Computed values

We ran r2SCAN shifted to the HSE06 gap on monoclinic Ba$_{2}$PdTeO$_{6}$ (C2/m, no. 12) and found that its refractive index at 589 nm (along b) is 2.13, its refractive index at 589 nm (at 3° from a) is 2.18 and its refractive index at 589 nm (nearly perpendicular to the ab plane) is 2.20.

We ran DFT-r2SCAN on the Mössbauer hyperfine parameters of 193Ir in monoclinic IrWO$_{6}$ (P2$_{1}$/c, no. 14) and found that its isomer shift against Ir metal (Ir) is 0.78 mm/s.

When rhombohedral Hf$_{3}$NbC$_{4}$ (R$\bar{3}$m, no. 166) is calculated with DFT-r2SCAN, the wavelength (dip in reflectance) is 750 nm and the reflectance (dip in reflectance) is 37 %.

When hexagonal Zr$_{2}$CoAl$_{3}$ (P6$_{3}$/mmc, no. 194) is calculated with DFT-r2SCAN, the electrons per atom (filled shells, Zr 4d) is 3.1, the band centre from the Fermi level (filled shells, Zr 4d) is -1.68 eV, the electrons per atom (filled shells, Co 3d) is 7.9, the band centre from the Fermi level (filled shells, Co 3d) is -1.81 eV, the electrons per atom (filled shells, Al 3p) is 2.4 and the band centre from the Fermi level (filled shells, Al 3p) is -3.11 eV.